Computed values

r²SCAN predicts that TiGeN2O (Cm, monoclinic) (+3% shear strain between [001] and [010]) has a hole mass (harmonic mean over directions) of 1.373 m_e, an energy relative to the unstrained cell of 1.100 meV/atom and a shear stress of 0.827 GPa.